ScZn3 (Cmcm) by DFT (r2SCAN) => Im ε_inter at ħω = 0.5 eV 74, Im ε_inter at ħω = 0.75 eV 49, Im ε_inter at ħω = 1 eV 36, Im ε_inter at ħω = 1.25 eV 30, Im ε_inter at ħω = 1.5 eV 25, Im ε_inter at ħω = 2 eV 16
V₆CoNi (No. 200) by DFT (r2SCAN) => Im ε_inter at ħω = 0.5 eV 116, Im ε_inter at ħω = 0.75 eV 76, Im ε_inter at ħω = 1 eV 67, Im ε_inter at ħω = 1.25 eV 64, Im ε_inter at ħω = 1.5 eV 59, Im ε_inter at ħω = 2 eV 39
Pt₂SnBi₂ (No. 11) by r²SCAN+rVV10 => Im ε_inter at ħω = 0.5 eV 77, Im ε_inter at ħω = 0.75 eV 58, Im ε_inter at ħω = 1 eV 44, Im ε_inter at ħω = 1.25 eV 33, Im ε_inter at ħω = 1.5 eV 28, Im ε_inter at ħω = 2 eV 23
ScZn11Si (C2/m) by DFT (r2SCAN) => Im ε_inter at ħω = 3 eV 23, Im ε_inter at ħω = 5 eV 4.1
EuYTl2 (P4/mmm) by DFT (r2SCAN) => Im ε_inter at ħω = 0.5 eV 31, Im ε_inter at ħω = 0.75 eV 42, Im ε_inter at ħω = 1 eV 31, Im ε_inter at ħω = 1.25 eV 25, Im ε_inter at ħω = 1.5 eV 25, Im ε_inter at ħω = 2 eV 23
TiVAl6 (P4/mmm) by DFT (r2SCAN) => Im ε_inter at ħω = 3 eV 18, Im ε_inter at ħω = 5 eV 16
MgPt₂Zn₅ (No. 71) by DFT (r2SCAN) => Im ε_inter at ħω = 3 eV 9.6, Im ε_inter at ħω = 5 eV 5.1
SrPd₄In₂Ga (No. 166) by DFT (r2SCAN) => Im ε_inter at ħω = 0.5 eV 59, Im ε_inter at ħω = 0.75 eV 22, Im ε_inter at ħω = 1 eV 20, Im ε_inter at ħω = 1.25 eV 15, Im ε_inter at ħω = 1.5 eV 11, Im ε_inter at ħω = 2 eV 9.2